Simulation summary

Compound; Space group; System; Method; Remark; Result
interstitial O near the interface of amorphous ZrO2 on amorphous Al2O3; -; 2.7 Å into the amorphous ZrO2 from interface 1, bonded to 1 Al + 1 O at charge +2, bonded to 3 Al at charge -2; HISS; "one site in one model; a metastable level in HSE06; includes a wider rearrangement of the stack; not converged with the cell's size; its depth differs with its charge; the same calculation in HSE06 missed its lab check"; ε(-1/-2) − E_VBM, a-ZrO₂ 1.77 eV
*NH₃ → *NH₂ + *H on Mo(321) predosed with iodine to 6.3 atoms nm⁻²; -; A = 1.11 nm²; rev-vdW-DF2; "this method missed its lab check on clean surfaces' barriers; the barrier may be too high, as the path starts above the reactants' lowest state; the layer rearranges into a higher form than its reference, and a lower one may exist; any barrier to entering the layer is left out"; apparent activation energy relative to the gas-phase reactant 0.04 eV
amorphous In-Ga-Zn oxide (In:Ga:Zn = 1:3:6); -; "Ga atom (with a share of the trapped electrons; neighbours O at 1.88, 1.88 and 1.93 Å; nearest metal Zn at 2.52 Å; 1.69 Å from the defect) at an O vacancy holding one H (charge -1; as H on metal; the missing O was bonded to 1 Ga and 3 Zn; nearest metals Zn at 1.5 Å, Ga at 1.7 Å, Zn at 2.0 Å, Zn at 2.3 Å and Ga at 3.4 Å)"; r²SCAN; "not checked against measurements; a learned potential made the glass; metals trap two of the electrons, and in HSE06 such forms are almost never as stable as charge +1; without the cell's charged background, about 0.2 eV higher per unit of positive charge; with the core hole its sign may differ"; "initial-state Ga 1s core-level shift (CLS) from the mean Ga binding energy in the defect-free film -0.16 eV; initial-state Ga 1s core-level binding energy shift relative to the same atom in the defect-free structure -0.05 eV"
AlH₂(N(CH₃)₂) surface species on Al-terminated Ni₂Al₃(101̄1); -; -; rev-vdW-DF2; this method missed its lab check; "adsorption energy E_ads (negative = bound) -2.65 eV; formation energy relative to Al(s), CH₄(g), NH₃(g) and H₂(g) -0.28 eV"
rock-salt MgO; -; Al_Mg–F_O complex, lowest-energy configuration for each charge state; r²SCAN; not checked against measurements; "lowest principal elastic dipole moment at charge 0 (positive sign: defect expands the lattice) 7.0 eV; second-largest principal component of the elastic dipole tensor for charge state 0 (positive if the defect expands the lattice) 7.2 eV; largest eigenvalue of the defect force-dipole tensor at charge 0 (positive when the defect expands the lattice) 17.5 eV"
beta-Si₃N₄; P6₃/m; Hf_Si–Hf_Si complex, charge 0, atom: Hf with 5 N at 1.98 to 2.65 Å, part of the defect; PBEsol ΔSCF on r2SCAN geometries; "such values missed their lab check, which had only other elements; the frozen core may make Hf's shifts 10 to 20% too large"; Hf 4f XPS chemical shift vs. Hf on the Si site (q = 0) -0.14 eV
α-cristobalite SiO₂(101) with a single-silanol density of 4.9 nm⁻²; -; band of the symmetric Mo-Cl stretch of Cl bonded to Mo (one mode per cell) at the reacting site before the step O-MoCl4* + BEt3 → O-MoEtCl3* + BEt2Cl (earlier: MoCl5 binds at O-H and loses Cl as HCl), simulation cell of 1.6 nm²; GGA-PBEsol; -; average bond length for the stretching mode 2.244 Å
CaO; Fm3̄m; (100) cleavage; r²SCAN; "this method missed its lab check; leaves out plastic flow and lattice trapping"; K_Ic (Griffith) 0.58 MPa m^0.5
InN (101̄0) surface, otherwise clean; -; "reaction GaCl2* → GaCl* + Cl* (decomposition of an adsorbed fragment; the group's Cl moves to a surface In atom that is three or more bonds from its site, and its Ga atom bonds to a surface N atom that is two bonds from its site) at two bonded surface atoms (In-H and N-GaCl2), surface supercell of 1.61 nm²"; r2SCAN+rVV10; the surface rearranged as it relaxed; "d_Cl-In (new bond, final state) 2.76 Å; d_Ga-N (new bond, final state) 2.03 Å"
a-GaZnO (Ga:Zn = 2:1); -; "Ga atom (neighbours O at 1.90, 1.91, 1.98 and 1.98 Å; H at 1.59 Å; nearest metal Ga at 2.89 Å; 1.59 Å from the defect) at interstitial H (charge -1; as H on metal; nearest metals Ga at 1.6 Å, Ga at 2.5 Å, Zn at 2.6 Å, Ga at 2.9 Å and Ga at 3.1 Å)"; HSE06 on r2SCAN geometries; "such values missed their lab check; a learned potential made the glass; usually not the lowest form at this charge"; "⁷¹Ga quadrupolar coupling constant C_Q -22.6 MHz; electric field gradient asymmetry parameter 0.59"
interstitial hydrogen near the interface of nitridated SiO₂ on 4H-polytype SiC(112̄0); -; depth of 2.3 Å in amorphous SiO₂ from interface 1, 1 N neighbor(s) in charge state +1, 1 Si neighbor(s) in charge state -1; TASK; "one site in one model; a metastable level in HSE06; its depth differs with its charge; the same calculation in HSE06 missed its lab check"; E(0/-1) − E_V in terms of the 4H-SiC valence band edge 1.01 eV
zinc-blende GaP; F4̄3m; Te_P–V_P complex, charge +1, spin 1/2, about C1 symmetry, nucleus: P with 4 Ga at 2.35 to 2.38 Å, 2.38 Å from the atom with the most spin; HSE; "this charge is never the stable one; the isotropic part lacks core polarization"; "³¹P principal hyperfine coupling constant (smallest in magnitude) 71.9 MHz; intermediate-magnitude principal value of the ³¹P hyperfine tensor 75.1 MHz; largest-magnitude eigenvalue of A(³¹P) 117 MHz"
clean Si(001)-2×1 terminated by a monolayer of Sb; -; neutral N atom on Si's site, surface supercell of 2.36 nm²; r2SCAN+rVV10; "this method missed its lab check; includes a rearrangement of the surface"; "energy change on moving the atom from the ninth to the second layer -0.51 eV; segregation energy from layer 9 to layer 3 (between dimer rows), negative if favorable 0.14 eV; segregation energy from layer 9 to layer 3 (beneath a dimer row), negative if favorable -0.49 eV; E_seg(9→4), inter-row site, negative = favourable 0.06 eV; segregation energy from the ninth to the fourth atomic layer (under a dimer row), negative if favourable -0.27 eV; E(layer 6) − E(layer 9) 0.00 eV"
Al3Ir; P63/mmc; free-standing 0.85 nm diameter [2-1-10] nanowire, 16 atoms per repeat, as Al12Ir4, 300 K, current along the wire; PBEsol on rescaled r2SCAN geometries; "not checked against measurements; partly reconstructed from the ideal cut"; "ballistic conductance G_b 3.17 G₀; ballistic conductance normalised to cross-sectional area 0.429 ×10¹⁵ S/m²; ballistic conductance per area normalized to the bulk value 1.60; CRTA conductivity divided by the bulk value at identical τ 1.84"
H₂O₂/NH₃(aq) oxidation of SiH₃-H (Si-H bond); -; +3 explicit H2O, [preassociated etchant] = 1 M, stepwise oxidation; ωB97M-V/SMD//B3LYP-D4; this method missed its lab check; "ΔG‡ at 25 °C (maximum rise in G from the reactants or any prior minimum) 112.0 kJ mol⁻¹; log10 of the reaction rate per bond in 1/s from the Eyring equation at 25 °C with the preassociated etchant complex at 1 M -6.8"
HfZrO₄; Pc; La_Zr, polar orthorhombic phase, Hf and Zr in alternate (001) planes, charge +1, spin 1, about C1 symmetry, nucleus: Hf with 7 O at 2.02 to 2.27 Å, 8.31 Å from the atom with the most spin; HSE; "a lower, rearranged state exists; the defect's images may have set the spin's place"; "spin density integrated over the atom's Voronoi cell 0.008 electrons; p-orbital spin population in the atom's PAW sphere 0.003 electrons; d-projected spin magnetization within the atom's PAW sphere 0.003 electrons"
diamond cubic Si; Fd3̄m; Bi_Si–Pt_Si complex, total magnetic moment 0 μB for q = +1 and 1 μB for q = 0; r²SCAN; the spin is unsure; "ΔQ in the one-dimensional configuration coordinate diagram (+1/0) 7.23 amu^½ Å; largest shift in atomic position between the relaxed +1 and 0 charge states 0.34 Å"
amorphous InGaZnO₄ (a-InGaZnO₄); -; "In atom (bonded to 5 O and 1 H; to 5 O without the defect; 2.24 Å from the defect) at an O vacancy with one H 4.1 Å away (charge -1; as H on metal; the missing O was bonded to 2 Ga and 1 Zn; the metals nearest to the vacant site are In at 2.0 Å, In at 2.1 Å, In at 2.4 Å, Ga at 2.8 Å and Ga at 3.5 Å)"; r²SCAN; "not checked against measurements; a learned potential made the glass; it may ionize in a larger cell; metals trap two of the electrons, and in HSE06 such forms are almost never as stable as charge +1; without the cell's charged background, about 0.2 eV higher per unit of positive charge; with the core hole its sign may differ"; "initial-state In 1s core-level shift (CLS) from the mean In binding energy in the defect-free film -0.06 eV; initial-state In 1s core-level binding energy shift relative to the same atom in the defect-free structure -0.47 eV"
polar o-phase (Pca21) HfO₂ (011) film with 6 layers of metal ions and vacuum on both sides; -; polar direction c, 37 Å² surface cell with 1 F⁻ attached to the positive face and 1 O exchanged for F on the negative face; one-shot HSE06 on r2SCAN+rVV10 orbitals and geometries; "not checked against measurements; the bare film is only metastable"; "energy of reaction of HF with the clean slab to give surface charges and H₂O, per charge pair (negative if downhill) -4.112 eV; ionisation energy change ΔIE from the bare film (bulk band-edge reference, two-face average) 1.03 eV"
Ir; Fm3̄m; (210) cleavage, split where the atomic layer spacing is 0.86 Å; r²SCAN; -; "cohesive stress at a rigid separation of 0.15 Å 25.4 GPa; cohesive stress at a rigid separation of 0.3 Å 37.4 GPa; cohesive stress at a rigid separation of 0.45 Å 41.3 GPa; cohesive stress at a rigid separation of 0.5 Å 41.4 GPa; cohesive stress at a rigid separation of 0.6 Å 40.8 GPa; cohesive stress at a rigid separation of 0.8 Å 37.7 GPa"
a-InGaO (In:Ga = 1:2); -; "O atom (bonded to 3 Ga; 2.72 Å from the defect) at interstitial H (charge -1; as H on metal; nearest metals Ga at 1.7 Å, In at 1.9 Å, Ga at 3.1 Å, Ga at 3.2 Å and In at 3.2 Å)"; r²SCAN; "such values missed their lab check; a learned potential made the glass; usually not the lowest form at this charge; includes a lasting rearrangement of the glass"; "C_Q(¹⁷O) 5.34 MHz; electric field gradient asymmetry parameter 0.39"
Hf/Al(111) (single adatom); -; -; r2SCAN+rVV10; -; "shortest adatom–Al bond length at the saddle point of the hop with the lowest activation energy 2.55 Å; z_TS − z_top(clean) for the lowest-barrier hop 1.87 Å; magnitude of the Hirshfeld atomic spin population N↑ − N↓ of the adatom at the easiest hop's saddle point 0.06 μB"
Si-O bond-breaking step in wet etching of SiO₂ (modeled by the Si(OH)F₂-OSiH₃ cluster) by liquid water; -; pure water, 6 explicit water molecules added, via the associative pathway; ωB97M-V/SMD//B3LYP-D4; "this method missed its lab check; the change with temperature is unreliable"; "ΔG‡ at 80 °C (maximum rise in G from the reactants or any prior minimum) 43.2 kJ mol⁻¹; base-10 logarithm of the per-bond Eyring rate (s⁻¹) in neat water at 80 °C 6.5; ΔG‡ at 160 °C (maximum rise in G from the reactants or any prior minimum) 58.0 kJ mol⁻¹; base-10 logarithm of the per-bond Eyring rate (s⁻¹) in neat water at 160 °C 6.0"
wurtzite ZnO; P63mc; N on O's site next to Sn on Zn's site, charge +1, Cs symmetry, local vibrational mode: the only one found about its light atoms, mainly a stretch of Sn-N; PBEsol at r2SCAN's lattice; its lab check passed, but had no case like this; ω_harm 693 cm⁻¹